With r²SCAN, we obtain for Nb3C2 [P-3m1] a worst-axis resistivity scaling figure of merit ρ_0 × λ of 81.4 ×10⁻¹⁶ Ω m².

Calculations on RhPdPt2 [P4/mmm] with r²SCAN yield a worst-axis resistivity scaling figure of merit ρ_0 × λ of 5.00 ×10⁻¹⁶ Ω m² and a spin polarization of the current of -8 %.